Simulation summary

According to G0W0+BSE, ZnGeO₃ (Amm2, #38) has an exciton binding energy (lowest direct state) of 0.525 eV and a refractive index n at 589 nm with electron-hole interaction of 1.745. According to r²SCAN, B4AlSb3As2 (Imm2) (+1.5% uniaxial strain along [001]) has a volume per atom of 18.2 Å^3/atom. At the M05 level, Cu₂TeBr₆ (R-3, #148) shows a calculated direct band gap of 3.659 eV. At the r2SCAN+D3(BJ)-ATM+SOC level, CsKRb₂Mg₄As₄ (I4mm, #107) shows a formation energy of -0.85 eV atom⁻¹.